Crystal & System & Functional & Remark & log10 of the uptake rate ratio of Ru(0001) to SiOCH at 250 °C \\
\hline
bare Ru(0001) versus methylated amorphous SiO₂ (a model of SiOCH), with 2.8 Si-CH₃ and 1.4 OH per nm² & initial uptake of bis(acetylacetonato)dicarbonylruthenium after the inhibitor aniline (100 Pa; a full layer wherever it stays), precursor partial pressure 10 Pa & transition-state theory on optB88-vdW//r²SCAN+rVV10 (no better than guessing on published processes) & r2SCAN+rVV10 missed its lab check on sticking probabilities; first steps on ideal surfaces, not a film's selectivity; one patch of a glass that a learned potential made; the slab may have a lower form; this approach missed its lab check on selectivity; uptake on Ru(0001) may be too high; uptake on SiOCH is rough & 7.9 \\